UPtSn in P-62m was studied in HSE06 hybrid DFT (remark: doubtful: it includes the strain energy of another functional's geometry), where its ΔE$_f$ equals -1.0 eV per atom.